DFT results

Calculations on the Hf4CN(110) surface (space group I41md) (film 10.7 angstroms in thickness) with HSE06 yield an average DOS within approximately ±0.2 eV of the Fermi level of 0.468 states/eV per atom.
Calculations on ordered NbW0.2Mo0.8 (space group P4/mmm) with HSE06 (remark: doubtful) yield an average DOS within approximately ±0.2 eV of the Fermi level of 0.575 states/eV per atom.
With SG4, we obtain for the (010) facet of zirconium cobalt silicide ZrCoSi (space group P21/m) (film 3.8 angstroms in thickness) an average DOS within approximately ±0.2 eV of the Fermi level of 0.744 states/eV per atom.
With LDA, we obtain for the (001) facet of scandium molybdenum carbide Sc2Mo2C3 (space group C2/m) (film 5.2 angstroms in thickness) an average DOS within approximately ±0.2 eV of the Fermi level of 0.708 states/eV per atom.
With LDA, we obtain for LaRhAsO (space group P4/nmm) an average DOS within approximately ±0.2 eV of the Fermi level of 0.581 states/eV per atom.
Calculations on the W-Mo compound WMo8 (space group I4/mmm) with PBEsol yield an average DOS within approximately ±0.2 eV of the Fermi level of 0.607 states/eV per atom, a G_Hill of 130.9 GPa, a Young's modulus E in the Hill approximation of 340.7 GPa, a C11 of 504.9 GPa, a C12 of 172.1 GPa and a C13 of 178.0 GPa.
With r²SCAN, we obtain for the (010) facet of Ba-Ag-Ga compound BaAg5Ga2 (space group Immm) (film 3.8 angstroms in thickness) an average DOS within approximately ±0.2 eV of the Fermi level of 0.413 states/eV per atom.
With PBEsol, we obtain for the (001) facet of Ca-Zn-Sn compound CaZnSn (space group Pnma) (film 15.9 angstroms in thickness) an average DOS within approximately ±0.2 eV of the Fermi level of 0.305 states/eV per atom.